1. low-density a-InGaZnO4 (ρ = 5.24 g/cm³), O atom (bonded to 4 In; to 2 In and 1 Ga without the defect; 2.11 Å from the defect) at an O vacancy holding one H (charge -1; as H on metal; the missing O was bonded to 2 In and 1 Ga; nearest metals In at 1.6 Å, In at 2.0 Å, In at 2.9 Å, In at 3.5 Å and Ga at 3.5 Å): DFT-r2SCAN (remark: such values missed their lab check; a learned potential made the glass; metals trap two of the electrons, and in HSE06 such forms are almost never as stable as charge +1) NQCC C_Q for ¹⁷O 2.72 MHz, electric field gradient asymmetry parameter 0.51